Computed values

We ran harmonic transition-state theory on rev-vdW-DF2 on the reaction Mo(PhEt)2* → Mo(cyclo[C(CHCH3)CHCHCHCHCH])(PhEt)* + H* on Mo(110) precovered with 9.1 H per nm² (1.75 nm² cell, PhEt: ethylbenzene) (remark: this method missed its lab check on clean surfaces' barriers; may be too fast, as any rise to the separated fragments isn't counted) and found that its log10 of the forward rate constant in s⁻¹ (200 °C) is 11.1.
When the reaction Ni(tmeda)Cl2* + Al(CH3)2* → Ni(tmeda)Cl* + Al(CH3)2Cl* on Ni(111) (tmeda: tetramethylethylenediamine) is calculated with harmonic transition-state theory on optB88-vdW//rev-vdW-DF2 (remark: the same calculation in rev-vdW-DF2 missed its lab check on barriers; the path may rise further; only an estimate, as no saddle converged), the log10 of the forward rate constant in s⁻¹ (200 °C, per site at unit coverages) is 13.0, the log10 of the forward rate constant in s⁻¹ (300 °C, per site at unit coverages) is 13.1 and the log10 of the forward rate constant in s⁻¹ (400 °C, per site at unit coverages) is 13.1.